First-principles data

## dissociative electron attachment to gas-phase CHF$_{2}$CH$_{2}$ yielding F⁻ and C$_{2}$H$_{3}$F, parent molecule: 2,2-difluoroethyl radical
r²SCAN-D4//ωB97X-D3(BJ) results
remark: not checked against measurements
thermochemical threshold energy at 0 K: -0.78 eV

## the gas-phase ion-pair formation e⁻ + ScOBr → ScBr⁺ + O⁻ + e⁻
r²SCAN-D4//ωB97X-D3(BJ) results
remark: not checked against measurements
thermochemical threshold energy at 0 K: 12.29 eV

## the gas-phase dissociative electron attachment e⁻ + Ru(allyl)(CO) → Ru(CO)⁻ + allyl
CCSD(T)//ωB97X-D3(BJ) results
remark: not checked against measurements; some of this molecule's thresholds have a large triples correction; spin-contaminated
thermochemical threshold energy at 0 K: 1.68 eV

## gas-phase electron–IrOF$_{4}$ collision process yielding the IrOF$_{3}$⁺ fragment ion, a neutral F atom and 2 free electrons
CCSD(T)//ωB97X-D3(BJ) results
remark: not checked against measurements; some of this molecule's thresholds have a large triples correction
thermochemical threshold energy at 0 K: 13.94 eV

## formation of the RhCl₂⁺/OH⁻ ion pair in electron collisions with free RhCl₂(OH) molecules
CCSD(T)//ωB97X-D3(BJ) results
remark: not checked against measurements; some of this molecule's thresholds have a large triples correction; a ground state's spin is unsure
thermochemical threshold energy at 0 K: 10.65 eV

## electron-attachment-induced fragmentation of vapor-phase SeH(NH$_{2}$) into Se(NH$_{2}$)⁻ and neutral H
CCSD(T)//ωB97X-D3(BJ) results
remark: not checked against measurements
thermochemical threshold energy at 0 K: 1.43 eV

## the gas-phase ion-pair formation e⁻ + HfF4(AsH3) → HfF3(AsH3)⁺ + F⁻ + e⁻
ωB97M-V//ωB97X-D3(BJ) results
remark: not checked against measurements
thermochemical threshold energy at 0 K: 9.75 eV

## electron-attachment-induced fragmentation of vapor-phase C$_{2}$HF into C$_{2}$F⁻ and neutral H, parent molecule: fluoroacetylene
B2GP-PLYP-D3(BJ)//ωB97X-D3(BJ) results
remark: not checked against measurements
thermochemical threshold energy at 0 K: 2.53 eV

## gas-phase ion-pair formation e⁻ + nPrCOOH → CH3CH2CH2CO2⁺ (as loosely held pieces) + H⁻ + e⁻, parent molecule: butyric acid
r²SCAN-D4//ωB97X-D3(BJ) results
remark: not checked against measurements
thermochemical threshold energy at 0 K: 10.06 eV

## dissociative electron attachment to gas-phase CHFCl$_{2}$ yielding H⁻ and CFCl$_{2}$
ωB97M-V//ωB97X-D3(BJ) results
remark: not checked against measurements
thermochemical threshold energy at 0 K: 3.37 eV

## gas-phase dissociative electron attachment e⁻ + Co(C2Me2)(CO)(NO) → Co(C2Me2)(NO)⁻ + CO, C2Me2: 2-butyne
PBE0-D3(BJ)//ωB97X-D3(BJ) results
remark: not checked against measurements
thermochemical threshold energy at 0 K: 0.41 eV

## gas-phase dissociative electron attachment e⁻ + SiMe2(NH2) → SiMe2⁻ + NH2
B2GP-PLYP-D3(BJ)//ωB97X-D3(BJ) results
remark: not checked against measurements
thermochemical threshold energy at 0 K: 3.06 eV